First-principles data

compound; space group; case; method; computed direct band gap [eV]
Bi2ScIn3Sb2Te12; -; sheet, +3% biaxial strain in its plane; DFT (PBE); 0.298
InGaAlAs3; P3m1, trigonal; +3.6% shear strain between [0001] and [11-20]; HSE06@PBE; 0.850
SrH4O3; Pmc21; +1.6% biaxial strain in the (100) plane; HSE06@PBE; 6.262
ordered Sn0.5Si0.5O2; Cmmm, orthorhombic; +3% biaxial strain in the (010) plane; PW91; 1.153
In3Ga2AlP6; Cm, monoclinic; -; HSE03; 1.776
NaYC2O6; C2, monoclinic; -; HSE06@PBE; 6.809
HfP2S6; Fdd2, orthorhombic; +1% biaxial strain in the (001) plane; HSE06@PBE; 3.475
MgZn5O6; P-3m1; -1% uniaxial strain along [11-20]; PBEsol0; 3.457